Ba$_{6}$N$_{3}$H$_{2}$Cl (P$\bar{3}$m1, No. 164) by r2SCAN+rVV10 => volume per atom 24.8 Å^3/atom
LaCu$_{3}$Al$_{2}$ (Cmcm, No. 63) by r²SCAN => volume per atom 17.4 Å^3/atom